First-principles data

- CoAsO$_{4}$ (No. 74): GGA-PBEsol conduction-band effective mass 1.07 m0
- Y2Se3 (R-3c): r²SCAN conduction-band effective mass 0.88 m0
- hafnium molybdate (HfMo$_{2}$O$_{8}$) (No. 164), two-dimensional crystal, 1 layer: rev-vdW-DF2 conduction-band effective mass 0.72 m0
- LuO12Sb5Te (P1): r2SCAN+D3(BJ) conduction-band effective mass 1.40 m0
- Al$_{2}$Ni$_{4}$Hf$_{4}$SbAs (No. 82): r²SCAN (remark: doubtful) conduction-band effective mass 0.60 m0
- β-tellurium(I) iodide, two-dimensional crystal, 2 layers: HSE06+D3(BJ) conduction-band effective mass 0.34 m0
- AgBaF$_{5}$ (No. 2): r²SCAN (remark: doubtful) conduction-band effective mass 3.79 m0
- In2Ga4Te3Se3 (Cm): r2SCAN+D3(BJ) conduction-band effective mass 0.21 m0
- ordered Cd$_{0.8}$Zn$_{0.2}$Se (No. 160): optPBE-vdW conduction-band effective mass 0.06 m0
- VRbCl$_{6}$ (No. 12): GGA-PBEsol conduction-band effective mass 1.86 m0
- calcium nitride fluoride (Ca$_{2}$NF) (No. 227): GGA-PBEsol conduction-band effective mass 0.44 m0
- HfTeH$_{2}$ (No. 160): LAK conduction-band effective mass 0.29 m0
- Ni$_{4}$CaSrF$_{12}$ (No. 12): r2SCAN+rVV10 (remark: doubtful) conduction-band effective mass 6.30 m0
- Al$_{2}$InP$_{2}$As (No. 119): HISS conduction-band effective mass 0.32 m0
- TiSi$_{2}$C$_{3}$ (No. 156): sX-LDA (remark: doubtful) conduction-band effective mass 0.77 m0
- ReNa$_{2}$I$_{6}$ (No. 162): DFT-LDA (remark: not the ground state) conduction-band effective mass 0.83 m0